Crystal & Case & Method & Remark & Result \\
\hline
bare NiAl(110) & reaction Ru(dmbd)(CO)3 → C9H9O3Ru* + H* (by C-H scission; Ru(dmbd)(CO)3 = tricarbonyl(2,3-dimethylbutadiene)ruthenium), 0.92 nm² cell & RPBE//r²SCAN+rVV10 & r2SCAN+rVV10 missed its lab check on barriers; other bonds change too & apparent activation energy relative to the separated reactants 2.06 eV \\
a-HfO$_{2}$ (6.7 OH/nm²) & reaction O-H* + HfCpCl3 → O-HfCl3* + CpH (HfCpCl3 = trichloro(cyclopentadienyl)hafnium) at a full inhibitor layer of acetic acid (bound by AcOH + OH* → C2H3O2* + H2O; 6.7 per nm²), less one molecule per cell,, 1.19 nm² supercell & ωB97M-V//r²SCAN+rVV10 & not checked against measurements; a lower path may exist; a surface atom is drawn up, over an unknown barrier; an unconfirmed saddle; one patch of a glass that a learned potential made; the top may be a constrained point on the way into the layer & apparent activation energy relative to the separated reactants 0.90 eV; transition-state energy relative to the adsorbed state 2.20 eV; ΔE$_{TS}$, inhibited minus uninhibited surface, each at its best site 2.03 eV \\
a-SiO$_{2}$ (4.1 OH/nm²) & reaction [C2H3O2]* + RuCpEt(CO)2 → [C2H3O2]Ru(C5H5)Et(CO)* + CO (RuCpEt(CO)2 = dicarbonyl(cyclopentadienyl)(ethyl)ruthenium) at a full inhibitor layer of acetic acid (bound by AcOH + OH* → C2H3O2* + H2O; 3.4 per nm²), 1.45 nm² supercell & rev-vdW-DF2//r²SCAN+rVV10 & not checked against measurements; an unconfirmed saddle; one patch of a glass that a learned potential made; the slab has a lower form & apparent activation energy relative to the separated reactants 1.81 eV; transition-state energy relative to the adsorbed state 2.47 eV \\
clean (100)-oriented TiC surface & reaction Ru(tmm)(CO)3 → Ru(tmm)(CO)2* + CO* (Ru(tmm)(CO)3 = tricarbonyl(trimethylenemethane)ruthenium) at a full inhibitor layer of butanethiol (bound by BuSH → C4H9S* + H*; 2.5 per nm²), less one molecule per cell,, 1.21 nm² supercell & rev-vdW-DF2//r²SCAN+rVV10 & not checked against measurements & apparent activation energy relative to the separated reactants -0.47 eV; transition-state energy relative to the adsorbed state 0.92 eV; ΔE$_{TS}$, inhibited minus uninhibited surface, each at its best site 0.00 eV; ΔE$_{r}$ for forming the adsorbed products from the non-interacting reactants -0.45 eV \\
clean Cu(111) & reaction Ru(tmm)(CO)3 → Ru(CO)3* + tmm* (Ru(tmm)(CO)3 = tricarbonyl(trimethylenemethane)ruthenium) at a full inhibitor layer of isopropanol (bound by iPrOH → C3H7O* + ½ H2; 3.4 per nm²), less one molecule per cell,, 1.48 nm² supercell & rev-vdW-DF2//r²SCAN+rVV10 & not checked against measurements; from a constrained structure, not a true saddle; the inhibitors move aside, over an unknown barrier; the top may be a constrained point on the way into the layer & apparent activation energy relative to the separated reactants 0.11 eV; ΔE$_{TS}$, inhibited minus uninhibited surface, each at its best site 0.11 eV \\
wurtzite CoO(0001) with 5.7 bridging OH per nm² (a model of cobalt's native oxide) & reaction [C4H10O3P]* + Ru(tmm)(CO)3 → [C4H10O3P]Ru(tmm)(CO)2* + CO (Ru(tmm)(CO)3 = tricarbonyl(trimethylenemethane)ruthenium) at a full inhibitor layer of butylphosphonic acid (bound by BuPO3H2 → PC4H10O3* + H*; 2.8 per nm²), 1.40 nm² cell & r²SCAN+rVV10 & not checked against measurements; an unconfirmed saddle & apparent activation energy relative to the separated reactants 1.25 eV; transition-state energy relative to the adsorbed state 1.87 eV \\
a-Al$_{2}$O$_{3}$ (7.2 OH/nm²) & reaction O-H* + WCl5 → O-WCl4* + HCl at a full inhibitor layer of bis(dimethylamino)dimethylsilane (bound by SiMe2(NMe2)2 + H* → SiC4H12N* + C2H7N; 1.8 per nm²), 1.11 nm² supercell & r²SCAN+rVV10 & not checked against measurements; one patch of a glass that a learned potential made; the slab has a lower form; the top may be a constrained point on the way into the layer & apparent activation energy relative to the separated reactants -0.36 eV; ΔE$_{TS}$, inhibited minus uninhibited surface, each at its best site 1.04 eV \\
clean (100)-oriented TiN surface & reaction [C6H6N]* + Mo(MeCp)(CO)2(NO) → [C6H6N]Mo(MeCp)(CO)(NO)* + CO (Mo(MeCp)(CO)2(NO) = dicarbonyl(methylcyclopentadienyl)(nitrosyl)molybdenum) at a full inhibitor layer of aniline (bound by aniline → C6H6N* + ½ H2; 4.5 per nm²), 1.78 nm² supercell & r²SCAN+rVV10 & not checked against measurements; from a constrained structure, not a true saddle & apparent activation energy relative to the separated reactants 3.67 eV \\
hydroxylated w-ZnO(0001) with 5.6 bridging OH nm⁻² & reaction O-[C3H9Si]* + MoO2Cl2 → O-MoOCl2(O[C3H9Si])* at a full inhibitor layer of (dimethylamino)trimethylsilane (bound by SiMe3(NMe2) + H* → SiC3H9* + C2H7N; 2.8 per nm²), less one molecule per cell,, 1.44 nm² supercell & r²SCAN+rVV10 & not checked against measurements; an unconfirmed saddle; other bonds change too; the polar slab has an unscreened field & apparent activation energy relative to the separated reactants -0.13 eV; transition-state energy relative to the adsorbed state 2.25 eV \\
clean W(110) & reaction [C5H14NSi]* + ZrCp(NMe2)3 → NMe2* + [C5H14NSi]Zr(C5H5)(NMe2)2* (ZrCp(NMe2)3 = (cyclopentadienyl)tris(dimethylamido)zirconium) at a full inhibitor layer of (dimethylamino)trimethylsilane (bound by SiMe3(NMe2) → SiC5H14N* + ½ H2; 2.0 per nm²), 1.48 nm² supercell & rev-vdW-DF2//r²SCAN+rVV10 & not checked against measurements; from a constrained structure, not a true saddle & apparent activation energy relative to the separated reactants 2.52 eV; transition-state energy relative to the adsorbed state 3.19 eV \\
a-Si$_{3}$N$_{4}$ with 4.3 NH$_{2}$/nm² and 4.3 NH/nm² & reaction N-H* + MoCl5 → N-MoCl4* + HCl at a full inhibitor layer of phenol (bound by phenol → C6H5O* + H*; 1.7 per nm²), less one molecule per cell,, 1.16 nm² supercell & rev-vdW-DF2//r²SCAN+rVV10 & not checked against measurements; its edge-sharing tetrahedra may be unusually reactive; one patch of a glass that a learned potential made; the slab has a lower form & apparent activation energy relative to the separated reactants -0.81 eV; ΔE$_{TS}$, inhibited minus uninhibited surface, each at its best site 0.03 eV; ΔE$_{r}$ for forming the adsorbed products from the non-interacting reactants -1.09 eV; reaction energy between isolated reactants and isolated products -0.82 eV \\
bare Ru(0001) & reaction [C4H10O3Si]H* + HfCp(NMe2)3 → [C4H10O3Si]Hf(C5H5)(NMe2)2* + HNMe2 (HfCp(NMe2)3 = (cyclopentadienyl)tris(dimethylamido)hafnium) at a full inhibitor layer of butyltrihydroxysilane (bound by Si(nBu)(OH)3 → SiC4H11O3* + ½ H2; 5.1 per nm²), less one molecule per cell,, 1.57 nm² cell & r²SCAN+rVV10 & not checked against measurements; an unconfirmed saddle; the reference layer relaxed to a lower form & apparent activation energy relative to the separated reactants 0.80 eV; transition-state energy relative to the adsorbed state 1.53 eV \\
Mo(110) with a (2×1) overlayer of 0.5 ML O in threefold hollow sites & reaction Ru(EtCp)2 → C14H17Ru* + H* (by C-H scission, on the surface's metal atoms; Ru(EtCp)2 = bis(ethylcyclopentadienyl)ruthenium) at a full inhibitor layer of butanethiol (bound by BuSH → C4H9S* + ½ H2; 5.0 per nm²), less one molecule per cell,, 1.82 nm² supercell & rev-vdW-DF2//r²SCAN+rVV10 & not checked against measurements; an unconfirmed saddle; the reference layer relaxed to a lower form & apparent activation energy relative to the separated reactants 1.71 eV; transition-state energy relative to the adsorbed state 2.28 eV; ΔE$_{TS}$, inhibited minus uninhibited surface, each at its best site 1.93 eV \\
Mo native oxide, modeled as a-MoO$_{3}$ with 4.1 OH/nm² & reaction Ru(tmm)(CO)3 → Ru(tmm)(CO)2* + CO (Ru(tmm)(CO)3 = tricarbonyl(trimethylenemethane)ruthenium) at a full inhibitor layer of pyridine (bound by pyridine → C5H4N* + H*; 2.0 per nm²), 1.46 nm² supercell & HSE06-D3(BJ)//r²SCAN+rVV10 & not checked against measurements; its electronic state is in doubt; one patch of a glass that a learned potential made & apparent activation energy relative to the separated reactants 0.90 eV; ΔE$_{TS}$, inhibited minus uninhibited surface, each at its best site -0.13 eV; ΔE$_{r}$ for forming the adsorbed products from the non-interacting reactants 0.57 eV; reaction energy between isolated reactants and isolated products 0.93 eV \\
pristine Si–Co–Si trilayer-terminated CoSi$_{2}$(111) & reaction Hf(NMe2)4 → Hf(NMe2)3* + NMe2* (Hf(NMe2)4 = tetrakis(dimethylamido)hafnium) at a full inhibitor layer of aniline (bound by aniline → C6H6N* + H*; 3.6 per nm²), 1.10 nm² supercell & r²SCAN+rVV10 & not checked against measurements; a surface atom is drawn up, over an unknown barrier; from a constrained structure, not a true saddle & apparent activation energy relative to the separated reactants 2.60 eV; transition-state energy relative to the adsorbed state 3.36 eV; ΔE$_{TS}$, inhibited minus uninhibited surface, each at its best site 5.91 eV \\
clean Pt(111) & reaction Ru(dmpd)2 → Ru(dmpd)* + dmpd* (Ru(dmpd)2 = bis(2,4-dimethylpentadienyl)ruthenium), 1.07 nm² supercell & rev-vdW-DF2//r²SCAN+rVV10 & r2SCAN+rVV10 missed its lab check on barriers; a higher saddle may lie on the way; an unconfirmed saddle; its electronic state is in doubt & apparent activation energy relative to the separated reactants -0.67 eV \\
hydroxylated monoclinic ZrO2(-111), with 4.5 bridging OH per nm² & reaction [C5H7O2]* + Zr(NMe2)4 → NMe2* + [C5H7O2]Zr(NMe2)3* (Zr(NMe2)4 = tetrakis(dimethylamido)zirconium) at a full inhibitor layer of acetylacetone (enol) (bound by Hacac + OH* → C5H7O2* + H2O; 3.0 per nm²), 1.33 nm² cell & ωB97M-V//r²SCAN+rVV10 & not checked against measurements; a higher saddle may lie on the way; an unconfirmed saddle & apparent activation energy relative to the separated reactants 1.79 eV; transition-state energy relative to the adsorbed state 2.54 eV \\
rutile SnO$_{2}$(110) terminated by 4.7 terminal and 4.7 bridging OH groups per nm² & reaction O-H* + Ru(EtCp)2 → O-Ru(EtCp)* + EtCpH (Ru(EtCp)2 = bis(ethylcyclopentadienyl)ruthenium), 1.29 nm² supercell & rev-vdW-DF2//r²SCAN+rVV10 & r2SCAN+rVV10 missed its lab check on barriers; sensitive to the slab's thickness & apparent activation energy relative to the separated reactants 1.24 eV \\
hydroxylated hexagonal La$_{2}$O$_{3}$(0001) (10.0 OH/nm²) & reaction Hf(NMe2)4 → Hf(NMe2)3* + NMe2* (Hf(NMe2)4 = tetrakis(dimethylamido)hafnium), 1.20 nm² supercell & r²SCAN+rVV10 & this method missed its lab check on barriers; a lower path may exist; the slab has a lower form; the surface has many forms, and lower ones may exist & apparent activation energy relative to the separated reactants -0.71 eV \\